When the reaction ScCl3* + SiH3* → ScCl2* + SiH3Cl* on Sc/Si-terminated ScSi(010) (axes c < a < b) is calculated with harmonic transition-state theory on rev-vdW-DF2 (remark: this method missed its lab check on barriers; no saddle was found on the path), the log₁₀(k1/s⁻¹), forward step, per site with θ = 1 for each adsorbed reactant, T = 200 °C is -12.6, the log₁₀(k1/s⁻¹), forward step, per site with θ = 1 for each adsorbed reactant, T = 300 °C is -8.1, the log₁₀(k1/s⁻¹), forward step, per site with θ = 1 for each adsorbed reactant, T = 400 °C is -5.0 and the log10 kb (s⁻¹ per site, unit coverages) at 300 °C is 10.5.
When Ta(CH3OH)(CH3O)3(NH)* decomposition to Ta(CH3O)3(NH)* and CH3OH* over the N-terminated (10-11) facet of epsilon-TaN is calculated with harmonic transition-state theory on optB88-vdW//rev-vdW-DF2 (remark: the same calculation in rev-vdW-DF2 missed its lab check on barriers), the log10 of the rate constant of the forward reaction in s⁻¹ at 200 °C is 10.0, the log10 of the rate constant of the forward reaction in s⁻¹ at 300 °C is 10.6, the log10 of the rate constant of the forward reaction in s⁻¹ at 400 °C is 11.0 and the log10 kb (s⁻¹ per site, unit coverages) at 300 °C is 1.7.
We ran harmonic transition-state theory on rev-vdW-DF2 on the surface reaction NiF2_ads → NiF_ads + F_ads on NiSi(010) terminated by both Ni and Si atoms (axis convention b < a < c) (remark: this method missed its lab check on barriers) and found that its log10 of the rate constant of the forward reaction in s⁻¹ at 200 °C is 11.9, its log10 of the rate constant of the forward reaction in s⁻¹ at 300 °C is 12.0, its log10 of the rate constant of the forward reaction in s⁻¹ at 400 °C is 12.1 and its log10 kb (s⁻¹ per site, unit coverages) at 300 °C is -1.3.
When the reaction Ru(acac)2(CO)2* → Ru(acac)(CO)2* + acac* on Ru(0001) precovered with 5.0 O per nm² (1.59 nm² cell, acac: acetylacetonate) is calculated with harmonic transition-state theory on RPBE//rev-vdW-DF2 (remark: a lower path may have been missed; DFT didn't follow the whole path; may be too fast, as any rise to the separated fragments isn't counted; the reactant is unbound in this method, so this means little), the log10 of the rate constant of the forward reaction in s⁻¹ at 200 °C is 7.5, the log10 of the rate constant of the forward reaction in s⁻¹ at 300 °C is 8.5 and the log10 of the rate constant of the forward reaction in s⁻¹ at 400 °C is 9.2.
When the step Al(C2H5)3F* + ZrF3* → Al(C2H5)2F* + Zr(C2H5)F3* on ZrAl3(110) (D0_23 structure, Al-terminated) is calculated with harmonic transition-state theory on RPBE//rev-vdW-DF2 (remark: the path's real top is probably higher; only an estimate, as no saddle converged), the log₁₀(k1/s⁻¹), forward step, per site with θ = 1 for each adsorbed reactant, T = 200 °C is 8.6, the log₁₀(k1/s⁻¹), forward step, per site with θ = 1 for each adsorbed reactant, T = 300 °C is 9.3, the log₁₀(k1/s⁻¹), forward step, per site with θ = 1 for each adsorbed reactant, T = 400 °C is 9.8 and the log10 kb (s⁻¹ per site, unit coverages) at 300 °C is 6.5.
When the reaction RhCp(CO)2* + O* → Rh(CO)2* + cyclo[CH(O)CHCHCHCH]* on Rh(100) is calculated with harmonic transition-state theory on RPBE//rev-vdW-DF2 (remark: an adsorbate's ring lies on the surface, and has nearly left its metal; the path's real top is probably higher; only an estimate, as no saddle converged), the log₁₀(k1/s⁻¹), forward step, per site with θ = 1 for each adsorbed reactant, T = 200 °C is 0.4, the log₁₀(k1/s⁻¹), forward step, per site with θ = 1 for each adsorbed reactant, T = 300 °C is 2.4 and the log₁₀(k1/s⁻¹), forward step, per site with θ = 1 for each adsorbed reactant, T = 400 °C is 3.9.
When F atom transfer from adsorbed Al(C2H5)2F to the Al-terminated Ni2Al3(10-11) surface, leaving Al(C2H5)2* is calculated with harmonic transition-state theory on r2SCAN+rVV10//rev-vdW-DF2 (remark: the same calculation in rev-vdW-DF2 missed its lab check on barriers), the log10 of the rate constant of the forward reaction in s⁻¹ at 200 °C is 6.6, the log10 of the rate constant of the forward reaction in s⁻¹ at 300 °C is 7.6, the log10 of the rate constant of the forward reaction in s⁻¹ at 400 °C is 8.3, the log10 kb (s⁻¹ per site, unit coverages) at 300 °C is 7.7 and the reactive sticking coefficient at 300 °C (log10) is 0.0.
We ran harmonic transition-state theory on rev-vdW-DF2 on the reaction cyclo[CCCH2CH2CCCH2CH]* → cyclo[CCCH2CH2CCCHCH]* + H* on Ir(100) (remark: this method missed its lab check on barriers) and found that its log10 of the rate constant of the forward reaction in s⁻¹ at 200 °C is 3.8, its log10 of the rate constant of the forward reaction in s⁻¹ at 300 °C is 5.6, its log10 of the rate constant of the forward reaction in s⁻¹ at 400 °C is 6.9 and its log10 kb (s⁻¹ per site, unit coverages) at 300 °C is 3.1.
We ran harmonic transition-state theory on r2SCAN+rVV10//rev-vdW-DF2 on the reaction Pt(CH3)2(cod)* → Pt(cyclo[CH2CH2CHCHCH2CHCHCH])(CH3)2* + H* on Pt(111) (cod: 1,5-cyclooctadiene) (remark: the same calculation in rev-vdW-DF2 missed its lab check on barriers; it probably has a faster way to split) and found that its log10 of the rate constant of the forward reaction in s⁻¹ at 200 °C is 9.7, its log10 of the rate constant of the forward reaction in s⁻¹ at 300 °C is 10.4, its log10 of the rate constant of the forward reaction in s⁻¹ at 400 °C is 11.0 and its reactive sticking coefficient at 300 °C (log10) is 0.0.
We ran harmonic transition-state theory on rev-vdW-DF2 on the reaction CoO(iPr-amd)* → Co(iPr-amd)* + O* on Co(0001) (iPr-amd: N,N'-diisopropylacetamidinate) (remark: this method missed its lab check on barriers; the barrier may be far too high, as the path may not begin at the reactant's lowest pose) and found that its log10 of the rate constant of the forward reaction in s⁻¹ at 200 °C is 6.3, its log10 of the rate constant of the forward reaction in s⁻¹ at 300 °C is 7.7, its log10 of the rate constant of the forward reaction in s⁻¹ at 400 °C is 8.6 and its log10 kb (s⁻¹ per site, unit coverages) at 300 °C is 9.8.
We ran harmonic transition-state theory on rev-vdW-DF2 on the reaction C2* → 2 C* on Al/Cu-terminated θ-CuAl2(101) (remark: this method missed its lab check on barriers; the surface itself rearranges) and found that its log10 of the rate constant of the forward reaction in s⁻¹ at 200 °C is -3.0, its log10 of the rate constant of the forward reaction in s⁻¹ at 300 °C is -0.2, its log10 of the rate constant of the forward reaction in s⁻¹ at 400 °C is 1.7 and its log10 kb (s⁻¹ per site, unit coverages) at 300 °C is 1.6.
When SiH3N(CH3)2* dissociation into SiH2N(CH3)2* and H* on the Si-terminated (112) surface of tetragonal MoSi2 with 8.1 preadsorbed Cl atoms per nm² (1.24 nm² cell) is calculated with harmonic transition-state theory on optB88-vdW//rev-vdW-DF2 (remark: the same calculation in rev-vdW-DF2 missed its lab check on clean surfaces' barriers; the surface itself rearranges; the layer has a lower arrangement that the search missed; the saddle has no imaginary mode on a rigid slab; may include a further rebuilding of the surface; may be too fast, as any rise to the separated fragments isn't counted), the log10 of the rate constant of the forward reaction in s⁻¹ at 200 °C is -4.1, the log10 of the rate constant of the forward reaction in s⁻¹ at 300 °C is -1.4 and the log10 of the rate constant of the forward reaction in s⁻¹ at 400 °C is 0.4.
We ran harmonic transition-state theory on RPBE//rev-vdW-DF2 on the TaSi2(10-12) surface reaction TaCl5* → TaCl4* + Cl* (Si-terminated slab, 11.8 at./nm² of preadsorbed Si) (1.53 nm² cell) (remark: a ligand has nearly left the adsorbed molecule; may be too fast, as any rise to the separated fragments isn't counted) and found that its log10 of the rate constant of the forward reaction in s⁻¹ at 200 °C is 12.8, its log10 of the rate constant of the forward reaction in s⁻¹ at 300 °C is 12.7 and its log10 of the rate constant of the forward reaction in s⁻¹ at 400 °C is 12.7.
When the reaction SiF4* → SiF3* + F* on Co/Si-terminated CoSi2(110) is calculated with harmonic transition-state theory on rev-vdW-DF2 (remark: this method missed its lab check on barriers), the log10 of the rate constant of the forward reaction in s⁻¹ at 200 °C is 2.6, the log10 of the rate constant of the forward reaction in s⁻¹ at 300 °C is 4.2, the log10 of the rate constant of the forward reaction in s⁻¹ at 400 °C is 5.3, the log10 kb (s⁻¹ per site, unit coverages) at 300 °C is 0.8 and the reactive sticking coefficient at 300 °C (log10) is -9.0.
We ran harmonic transition-state theory on RPBE//rev-vdW-DF2 on the reaction SiH3Cl* → SiH3* + Cl* on Si-terminated C54-TiSi2(111) precovered with 3.7 N(CH3)2 per nm² (1.36 nm² cell) (remark: an adsorbed state may be short-lived; it may split as it lands; the layer rearranges into a higher form than its reference, and a lower one may exist; the reactant is unbound in this method, so this means little) and found that its log10 of the rate constant of the forward reaction in s⁻¹ at 200 °C is -2.7, its log10 of the rate constant of the forward reaction in s⁻¹ at 300 °C is -0.4 and its log10 of the rate constant of the forward reaction in s⁻¹ at 400 °C is 1.3.
When SiH3N(CH3)2* dissociation into SiH2N(CH3)2* and H* on Si-terminated NiSi2(111) with 15.6 preadsorbed Ni atoms per nm² (1.15 nm² cell) is calculated with harmonic transition-state theory on r2SCAN+rVV10//rev-vdW-DF2 (remark: the same calculation in rev-vdW-DF2 missed its lab check on clean surfaces' barriers; may be too fast, as any rise to the separated fragments isn't counted), the log10 of the rate constant of the forward reaction in s⁻¹ at 200 °C is 8.5, the log10 of the rate constant of the forward reaction in s⁻¹ at 300 °C is 9.3, the log10 of the rate constant of the forward reaction in s⁻¹ at 400 °C is 9.9 and the reactive sticking coefficient at 300 °C (log10) is 0.0.
When the reaction Al(C2H5)2(acac)* → Al(C2H5)2* + acac* on Al/Cu-terminated η2-CuAl(001) (axes b < c < a) (acac: acetylacetonate) is calculated with harmonic transition-state theory on r2SCAN+rVV10//rev-vdW-DF2 (remark: the same calculation in rev-vdW-DF2 missed its lab check on barriers; no saddle, and the path may rise further), the log10 of the rate constant of the forward reaction in s⁻¹ at 200 °C is -1.2, the log10 of the rate constant of the forward reaction in s⁻¹ at 300 °C is 1.5, the log10 of the rate constant of the forward reaction in s⁻¹ at 400 °C is 3.4, the log10 kb (s⁻¹ per site, unit coverages) at 300 °C is 6.4 and the reactive sticking coefficient at 300 °C (log10) is 0.0.
We ran harmonic transition-state theory on r2SCAN+rVV10//rev-vdW-DF2 on the reaction Co(acac)3* → Co(CH3C(O)CHC(CH2)O)(acac)2* + H* on Co/Si-terminated CoSi(100) precovered with 20.5 Co per nm² (1.56 nm² cell, acac: acetylacetonate) (remark: the same calculation in rev-vdW-DF2 missed its lab check on clean surfaces' barriers; the energy of spin polarization is rev-vdW-DF2's; the slab's lower magnetic state isn't used; may be too fast, as any rise to the separated fragments isn't counted) and found that its log10 of the rate constant of the forward reaction in s⁻¹ at 200 °C is 12.8, its log10 of the rate constant of the forward reaction in s⁻¹ at 300 °C is 12.9, its log10 of the rate constant of the forward reaction in s⁻¹ at 400 °C is 12.9 and its reactive sticking coefficient at 300 °C (log10) is 0.0.
When the ALD surface step MoOCl3* + Si* → MoOCl2* + SiCl* on Mo(110) with 10.7 nm⁻² of preadsorbed Si (1.12 nm² cell) is calculated with harmonic transition-state theory on r2SCAN+rVV10//rev-vdW-DF2 (remark: the same calculation in rev-vdW-DF2 missed its lab check on clean surfaces' barriers; the surface itself rearranges; an adsorbed state may be short-lived; may be too fast, as any rise to the separated fragments isn't counted), the log₁₀(k1/s⁻¹), forward step, per site with θ = 1 for each adsorbed reactant, T = 200 °C is 7.9, the log₁₀(k1/s⁻¹), forward step, per site with θ = 1 for each adsorbed reactant, T = 300 °C is 8.7 and the log₁₀(k1/s⁻¹), forward step, per site with θ = 1 for each adsorbed reactant, T = 400 °C is 9.3.
We ran harmonic transition-state theory on r2SCAN+rVV10//rev-vdW-DF2 on the reaction HfHCp(NH)Cl* → HfCp(NH)Cl* + H* on Hf/N-terminated HfN(100) (remark: the same calculation in rev-vdW-DF2 missed its lab check on barriers) and found that its log10 of the rate constant of the forward reaction in s⁻¹ at 200 °C is 5.5, its log10 of the rate constant of the forward reaction in s⁻¹ at 300 °C is 6.8, its log10 of the rate constant of the forward reaction in s⁻¹ at 400 °C is 7.8 and its log10 kb (s⁻¹ per site, unit coverages) at 300 °C is 10.1.
We ran harmonic transition-state theory on optB88-vdW//rev-vdW-DF2 on the elementary step MoBr4(ads) + H(ads) → MoBr3(ads) + HBr(ads) on the Si-terminated (110) surface of Mo5Si3 (remark: the same calculation in rev-vdW-DF2 missed its lab check on barriers; the path's real top is probably higher; only an estimate, as no saddle converged) and found that its log₁₀(k1/s⁻¹), forward step, per site with θ = 1 for each adsorbed reactant, T = 200 °C is -12.4, its log₁₀(k1/s⁻¹), forward step, per site with θ = 1 for each adsorbed reactant, T = 300 °C is -7.5, its log₁₀(k1/s⁻¹), forward step, per site with θ = 1 for each adsorbed reactant, T = 400 °C is -4.1 and its log10 kb (s⁻¹ per site, unit coverages) at 300 °C is -9.3.
When the reaction Al(CH3)3* → Al(CH3)2* + CH3* on Al/Rh-terminated RhAl(110) precovered with 11.9 F per nm² (1.01 nm² cell) is calculated with harmonic transition-state theory on rev-vdW-DF2 (remark: this method missed its lab check on clean surfaces' barriers; the surface itself rearranges; the layer rearranges into a lower form than its reference; an adsorbed state may be short-lived; it may split as it lands; the layer has a lower arrangement that the search missed; the saddle has no imaginary mode on a rigid slab; counts from the reactant's rearranged layer; may include a further rebuilding of the surface; may be too fast, as any rise to the separated fragments isn't counted), the log10 of the rate constant of the forward reaction in s⁻¹ at 200 °C is 11.9, the log10 of the rate constant of the forward reaction in s⁻¹ at 300 °C is 12.0 and the log10 of the rate constant of the forward reaction in s⁻¹ at 400 °C is 12.0.
We ran harmonic transition-state theory on optB88-vdW//rev-vdW-DF2 on the reaction SiH3CH3* → CH3* + SiH3* on Si-terminated NbSi2(10-12) precovered with 7.8 CH3 per nm² (1.53 nm² cell) (remark: the same calculation in rev-vdW-DF2 missed its lab check on clean surfaces' barriers; the surface itself rearranges; the barrier may be far too high, as the path may not begin at the reactant's lowest pose; the layer rearranges into a higher form than its reference, and a lower one may exist; may include a further rebuilding of the surface; only an estimate, as no saddle converged) and found that its log10 of the rate constant of the forward reaction in s⁻¹ at 200 °C is -8.7, its log10 of the rate constant of the forward reaction in s⁻¹ at 300 °C is -5.5 and its log10 of the rate constant of the forward reaction in s⁻¹ at 400 °C is -3.2.
We ran harmonic transition-state theory on RPBE//rev-vdW-DF2 on the reaction AlH3(N(CH3)3)* → AlH3* + N(CH3)3* on Al/Ir-terminated IrAl(110) precovered with 3.9 Al per nm² (1.02 nm² cell) (remark: the surface itself rearranges; the barrier may be far too high, as the path may not begin at the reactant's lowest pose; only an estimate, as no saddle converged; may be too fast, as any rise to the separated fragments isn't counted) and found that its log10 of the rate constant of the forward reaction in s⁻¹ at 200 °C is 9.4, its log10 of the rate constant of the forward reaction in s⁻¹ at 300 °C is 10.3 and its log10 of the rate constant of the forward reaction in s⁻¹ at 400 °C is 10.9.